Pd₃K₂Se₄ (Fddd, no. 70), neutral He interstitial, 36 atoms per supercell | TASK | calculated widest gap near the Fermi level 1.296 eV | calculated gap between filled and empty levels 1.296 eV
Ti4In3, (0001) film, about 12 Å thick ({0001} on the underlying hexagonal axes), with Mg for the outermost In | PBEsol+DMFT | calculated band gap 0.00 eV
VCo3 (Pm-3m), Pb substituting for V, 1 in 8 | HISS | density of states within about 0.4 eV of the Fermi level 0.244 states/eV per atom
WSnS4 (Cm), Fe substituting for W, 1 in 6 | LDA | density of states within about 0.4 eV of the Fermi level 0.432 states/eV per atom | spin polarisation near the Fermi level -1.44 % | net spin moment of the cell 0.364 μB | largest spin moment on one atom 0.872 μB
CuNiRhTa (I4̄m2, no. 119), (100) face, 7.6 Å thick layer | r2SCAN | work function 4.62 eV
Sc6IrO12 (R-3) | HISS | hole mass (harmonic mean over directions) 2.209 m_e | largest spin moment on one atom 1.565 μB
magnesium boronitride (Mg₃BN₃) (P4/mmm, no. 123), substitutional Li impurity at the Mg site (4-fold site), 1 in every 24 substituted | PBEsol (remark: doubtful) | net spin moment of the cell 0.113 μB | largest spin moment on one atom 0.015 μB
Nb3Al2 (P4/mbm) | r2SCAN | formation energy -0.34 eV/atom
AuYLaSi₃ (Fmmm, no. 69), substitutional Ca impurity at the La site, 1 in every 4 substituted | rMS-RPBEl | density of states within about 0.4 eV of the Fermi level 0.338 states/eV per atom
CuYSe₂ (P2/m, no. 10) | PBEsol | formation energy -1.24 eV/atom
MnFe4Ni5 (P4/m), (110) surface, 3.9 Å film | PBEsol+DMFT | largest lasting moment of a d shell in the paramagnet 3.450 μB | largest instantaneous moment of a d shell 3.619 μB
FeCo4Ni7 (P-1), (001) surface, 18.0 Å film | HSE06 | calculated band gap 0.00 eV
Cu₈Cr (I4/mmm, no. 139), (001) face, 3.6 Å thick layer | PBEsol+DMFT | largest lasting moment of a d shell in the paramagnet 4.561 μB | largest instantaneous moment of a d shell 4.611 μB
HCoOCl (P6₃mc, no. 186), substitutional Fe impurity at the Co site, 25% Fe doping | r2SCAN+rVV10 | net spin moment of the cell 13 μB | largest spin moment on one atom 3.568 μB
ordered MgSn₀.₅Ge₀.₅N₂ (Pmn2₁, no. 31), substitutional Pb impurity at the Sn site, 1 in every 4 substituted | r2SCANh | calculated widest gap near the Fermi level 2.368 eV | calculated gap between filled and empty levels 2.368 eV
Al₂ZnY₃ (P3̄m1, no. 164), (101̄0) face, 4.4 Å thick layer | rSCAN (remark: doubtful: it includes the strain energy of another functional's geometry) | surface energy 1.22 J/m2
Nb₂SrBa₃O₉ (P3̄m1, no. 164), substitutional C impurity at the O site (6-fold site), 1 in every 18 substituted | PBE0 | calculated widest gap near the Fermi level 2.203 eV | calculated gap between filled and empty levels 2.203 eV | net spin moment of the cell 2 μB | largest spin moment on one atom 0.752 μB
boron carbide (B₁₃C₂), substitutional In impurity at the B site (next to 2 C), 1 in every 26 substituted | r2SCAN | substitution energy 2.99 eV
Pd5Se2 (P-1), I substituting for Se, 1 in 8 | optB88-vdW | density of states within about 0.4 eV of the Fermi level 0.655 states/eV per atom
ordered CdSe₀.₁₂₅Te₀.₈₇₅ (R3m, no. 160) | r2SCAN | calculated widest gap near the Fermi level 0.904 eV | calculated gap between filled and empty levels 0.904 eV
AgCo₃ (P6̄m2, no. 187), (112̄0) face, 6.4 Å thick layer | PBEsol | density of states within about 0.2 eV of the Fermi level 0.982 states/eV per atom | spin polarisation near the Fermi level -73.40 % | largest spin moment on one atom 1.900 μB
ZnTi₃N (Cmcm, no. 63) | HISS | density of states within about 0.4 eV of the Fermi level 0.435 states/eV per atom
Mn₂BaGe₂ (I4/mmm, no. 139), (101) face, 11.5 Å thick layer | PBEsol | calculated band gap 0.00 eV
ordered W₀.₅Mo₀.₅S₂ (Cmm2, no. 35) | PET-MAD-S 1.6+D3(BJ) (machine-learned potential) | volume 17.9 Å³/atom
Al₇P₃As₄ (R3m, no. 160), neutral As monovacancy (site 4 of 4), 42 atoms per supercell, pure elements as reference | HSE06 (remark: doubtful: it includes the strain energy of another functional's geometry) | formation energy 4.46 eV
copper(II) oxide (CuO) (P4₂/mmc, no. 131) | LDA | density of states within about 0.4 eV of the Fermi level 0.550 states/eV per atom
ordered Hf₀.₅Zr₀.₅Ga (I4₁md, no. 109), (110) face, 5.4 Å thick layer | TM (remark: doubtful: it includes the strain energy of another functional's geometry) | surface energy 1.94 J/m2
SnCdCu₂S₃Se (Cm, no. 8), substitutional Bi impurity at the Sn site, 1 in every 4 substituted | LDA (remark: doubtful) | net spin moment of the cell 0.004 μB | largest spin moment on one atom 0.000 μB
ZnGeO3 (Pnma), Ti substituting for Ge, 1 in 8 | r2SCAN | substitution energy -4.66 eV
CaSr₅ (Pmmn, no. 59), (010) face, 12.5 Å thick layer | r2SCAN+rVV10 | work function 2.60 eV
aluminium arsenate (AlAsO₄) (Cmmm, no. 65) | r2SCAN+rVV10 | hole mass (harmonic mean over directions) 1.260 m_e
alpha-PbO2-type germanium oxide (Pbcn, no. 60), substitutional Na impurity at the Ge site, 1 in every 16 substituted | TM | net spin moment of the cell 3 μB | largest spin moment on one atom 0.480 μB